DFT results

When Al1 Cd1 In1 Se1 Te3 (P1) is calculated with rev-vdW-DF2 (remark: doubtful: it includes the strain energy of another functional's geometry), the energy of mixing from CdAl2SeTe3 and CdIn2SeTe3 in the P1 structure is -2.975 meV/atom.